DFT results

With PBEsol, we obtain for the B2Te5 (100) surface in I4/m (4.0-Å-thick slab) (remark: doubtful: it includes the strain energy of another functional's geometry) a surface energy of 0.37 J/m2.
With LDA, we obtain for the FeSi-type ruthenium monosilicide (001) surface (4.7-Å-thick slab) a surface energy of 2.42 J/m2.